triclinic In3ZnAsSe4 (P1) by PET-OMAD-S (machine-learned potential) → average volume per atom 27.1 Å^3/atom